Simulation summary

rev-vdW-DF2//r2SCAN+rVV10 predicts that the reaction O-H* + SiCl4 → O-SiCl3* + HCl (first ligand exchange) on β-Ga$_{2}$O$_{3}$(010) carrying OH groups at 5.8 per nm² terminal and 5.8 per nm² bridging (1.37 nm² cell) (remark: r2SCAN+rVV10 missed its lab check on barriers; a higher saddle may lie on the way) has a transition-state energy (relative to the separated reactants) of -0.26 eV and a reverse barrier (from an intermediate) of 0.91 eV.
r2SCAN-D4/SMD//B3LYP-D4 gives the aqueous oxidation of the Si-Si bond of Si(OH)2-Si on an edge of a ten-atom cage cut from silicon and capped with H, as on a (100) face (a cluster model of silicon) by H2O2 with HCl (3 further explicit waters, etchant at 1 mol/L, its parts already together, multistep oxidation) (remark: this method missed its lab check; in ωB97M-V/SMD it lies below a neighboring minimum, so is no barrier from that side) a Gibbs energy of the second transition state relative to the separated reactants (H transfer, 25 °C) of 49.2 kJ/mol.
rev-vdW-DF2 predicts that solid Pd(C8H8F6NO2)2 (C8H8F6NO2 has SMILES COCCN=C(C=C([O-])C(F)(F)F)C(F)(F)F) (molecular crystal, space group P-1, 2 formula units per primitive cell, an ordered model of a disordered crystal) has a lowest optical phonon wavenumber at Γ of 22 cm-1.
r2SCAN+rVV10 gives ZnO (wurtzite), Hf content 2.08% of cation sites, compensating cation vacancies 2.08% of cation sites (stress-free, one quasi-random Zn46HfO48 cell, lowest unconstrained path found for polarization reversal in 48 formula units) a volume per cation site (at the transition state) of 23.93 Å³, a c/a ratio (at the transition state) of 1.590 and a theoretical band gap (at the transition state) of 1.09 eV.